Calculated properties

PBEsol predicts that Mg2GeSiN4 (P21) has an electron band mass of 0.31 m_0. PBE gives Y$_3$In$_5$N$_8$ (Cmm2) (-1.2% (001) biaxial strain) an electron band mass of 0.18 m_0. PBEsol predicts that MgTaNbO$_6$ (P$\bar{4}$2$_1$m) (+3% (100) biaxial strain) (remark: doubtful: the k-points may have missed a band edge, or a crossing of bands) has an electron band mass of 1.27 m_0. Measurements on unstrained WO3 (P21/c) find an electron mass of 0.9 m_e (298 K, approximate value). r2SCAN gives tetragonal WO3 (P4/ncc) (+3.6% biaxial strain in the (001) plane, other dimensions held) (remark: doubtful) an electron band mass of 0.28 m_0. rev-vdW-DF2 gives ordered Hf$_{0.5}$Zr$_{0.25}$Ti$_{0.25}$O$_2$ (C222) (+4.5% (001) biaxial strain) (remark: doubtful) an electron band mass of 1.01 m_0. PBE predicts that ordered Na$_{0.5}$Rb$_{0.5}$SnI$_3$ (P4/mmm) has an electron band mass of 0.09 m_0. PBEsol gives LiBiTiSnO6 (R3) an electron band mass of 3.53 m_0. Measurements on ZnTe (cubic (Td), F-43m) find an electron mass of 0.12 m_e (single crystal). GLLB-SC gives ZnTe (P3m1) an electron band mass of 0.10 m_0. PBE+D3 gives GeSi3O8 (C2/m) an electron band mass of 0.45 m_0. r2SCAN gives Zn$_2$HfSnO$_6$ (R3) ((10$\bar{1}$0)-plane biaxial strain: +1.6%, cell clamped out of plane) an electron band mass of 0.30 m_0. PBEsol predicts that ordered GaP$_{0.8}$Sb$_{0.2}$ (I$\bar{4}$) (remark: doubtful) has an electron band mass of 0.29 m_0. Experimentally, SiO2 (amorphous) has an electron mass of 0.5 m_e (film, tunnelling effective mass, thermally grown thin oxide, Fowler-Nordheim tunnelling). PBEsol gives β-quartz SiO$_2$ (-2.4% (0001) biaxial strain) an electron band mass of 0.52 m_0. PBE gives a two-dimensional crystal of ordered WSe$_{1.5}$S$_{0.5}$ (+3% uniaxial strain along the shortest lattice vector, other dimensions fixed) an electron band mass of 0.31 m_0. PBE predicts that KO$_3$Cl (R3m) has an electron band mass of 1.43 m_0. PW91 gives Sr$_2$ZrSnO$_6$ (P4/mmm) an electron band mass of 0.30 m_0. PBE gives CdSeO$_4$ (Cmcm) (under uniaxial strain of +2.25% in the [100] direction) an electron band mass of 0.36 m_0. PW91 gives YSc$_2$In$_3$N$_6$ (C2/m) (remark: doubtful) an electron band mass of 0.21 m_0. mBJ predicts that ordered Mg$_{0.5}$Cd$_{0.25}$Zn$_{0.25}$O (R$\bar{3}$m) has an electron band mass of 0.42 m_0. PBEsol gives YScAlN$_3$ (Imm2) (pressure: 4 GPa) (remark: doubtful) an electron band mass of 0.27 m_0. r2SCAN predicts that TiSiO4 (F-43m) has an electron band mass of 4.06 m_0. AM05 gives InAlS$_3$ (P6$_3$/mmc) an electron band mass of 0.15 m_0. WC gives Ba$_2$ScNbO$_6$ (Pmm2) an electron band mass of 0.81 m_0. GLLB-SC predicts that BaCd2P2 (P-3m1) (+1.6% biaxial strain in the (0001) plane, other dimensions held) has an electron band mass of 0.16 m_0. LDA gives a two-dimensional crystal of V$_2$MoO$_8$ an electron band mass of 0.92 m_0. r2SCAN gives LaLuAl$_2$O$_6$ (R32) (+1.2% (0001) biaxial strain) an electron band mass of 1.59 m_0. GLLB-SC gives PbAs$_2$CSe$_5$ (P3m1) (remark: doubtful: the gap is so narrow that the bands may be inverted) an electron band mass of 0.16 m_0. PBE predicts that Ge2SSe (P21/m) (-1.6% uniaxial strain along [100]) has an electron band mass of 0.24 m_0. As measured, Si3N4 (amorphous) has an electron mass of 0.5 m_e (film, approximate value). PBEsol gives beta-Si$_3$N$_4$ (under uniaxial strain of -1.5% in the [0001] direction) (remark: doubtful) an electron band mass of 0.69 m_0. r2SCAN+D4 gives Na$_2$SiO$_3$ (Cmc2$_1$) (+1% (010) biaxial strain) an electron band mass of 0.47 m_0. In experiments on unstrained CdSe (wurtzite, P63mc), the electron mass is 0.13 m_e (300 K). r2SCAN gives wurtzite CdSe (P6$_3$mc) ((0001)-plane biaxial strain: +2.4%, cell clamped out of plane) an electron band mass of 0.09 m_0. WC predicts that Y$_2$GeSiO$_7$ (Cm) (under uniaxial strain of -1% in the [001] direction) has an electron band mass of 0.47 m_0. GLLB-SC predicts that Zr$_3$Si$_3$N$_8$ (R$\bar{3}$m) (with the lattice vectors of Zr$_3$Ge$_3$N$_8$) has an electron band mass of 0.60 m_0.